First-principles data

[r2SCAN] Sr2NiAu3Zn4 [Amm2]: energy of formation = -0.46 eV/atom
[HSE06] Al2In3P4Sb [R3m]: volume = 25.1 Å³/atom
[r2SCAN] V3W2 [R-3m]: density of states within about 0.2 eV of the Fermi level = 1.020 states/eV per atom
[TPSSh] InGaSTe2 [Cc], -1.5% biaxial strain in the (001) plane: calculated band gap = 1.96 eV
[HSE06] HfRhCuZn [I-4m2]: density of states within about 0.2 eV of the Fermi level = 0.239 states/eV per atom, mean Fermi velocity = 3.680 10⁵ m/s, shear modulus (Hill average) = 42.65 GPa, Young's modulus (Hill average) = 117.3 GPa, elastic constant C11 = 168.9 GPa, elastic constant C12 = 149.0 GPa
[PBEsol] Y3SnSb4 [Pm-3m]: volume = 29.0 Å³/atom
[PET-MAD-S 1.6 (machine-learned potential)] Pb3Ge5 [R3m] (remark: without LO-TO splitting): top optical phonon = 276 cm-1
[r2SCAN] Hf2RhCu3 [P4mm], at 16 GPa: lattice constant a = 3.217 Å, lattice constant c = 8.106 Å, density = 12.88 g/cm³, mean distance to the nearest neighbour = 2.606 Å, shortest distance from Cu to its first shell of neighbours = 2.564 Å, longest distance from Cu to its first shell of neighbours = 2.829 Å
[r²SCAN+D3(BJ)] BSe [R-3m], -1% biaxial strain in the (0001) plane: volume = 15.9 Å³/atom
[DSH] FrLiHgTeSe [C2221]: calculated smallest direct gap = 1.994 eV
[PBEsol] SrHfSi2O7 [Cmcm]: mean electron mass = 0.45 m_e
[HSE06] CaCoRuGe2 [I-4m2]: energy of formation = -0.42 eV/atom
[SevenNet-l3i5 (machine-learned potential)] RuAg [P3m1]: energy of formation = 0.36 eV/atom
[r2SCAN] InGaPSb [Cc]: highest zone-centre vibration of the computed cell = 343.7 cm⁻¹, energy of mixing from In2PSb and Ga2PSb in the I-42d structure = 8.653 meV/atom
[r2SCAN] Zn3Cd3SeTe5 [P3m1] (remark: doubtful): mean lattice thermal conductivity at 300 K = 2.488 W/(m K), lattice thermal conductivity along the c axis at 300 K = 2.304 W/(m K), mean lattice thermal conductivity at 300 K with a single isotope of each element = 2.520 W/(m K)
[PBEsol+DMFT] HfTiSe2Te2 [P3m1]: largest lasting moment of a d shell in the paramagnet = 0.094 μB, largest instantaneous moment of a d shell = 1.494 μB, mass enhancement of the quasiparticles = 1.114
[r2SCAN] BaSr2NiS4 [C2/c] (remark: not the ground state): net moment = 0.25 μB/atom
[r2SCAN] MnAlSn [Pnma], -0.8% biaxial strain in the (001) plane: volume = 15.2 Å³/atom
[HSE06] ZnAg3 [Pmmm], on the lattice of MgAg3: calculated band gap = 0.00 eV
[TPSSh] zinc-blende HgSe, -2% biaxial strain in the (110) plane: calculated smallest direct gap = 0.212 eV, mean in-plane stress, positive in tension = -1.448 GPa; vs measured: unstrained HgSe (F-43m): band gap 0.0 eV (zero-gap material)
[r2SCAN] AgAl3 [Pmmm]: elastic Debye temperature = 348.4 K
[PET-OMat-S (machine-learned potential)] SrCaGe2Se4 [P2/m], +1.2% biaxial strain in the (001) plane: volume = 26.5 Å³/atom
[HSE06] CaFe2SiP [I4mm]: calculated band gap = 0.00 eV
[PBEsol] ScCo3Al2 [P4/mmm]: volume = 12.3 Å³/atom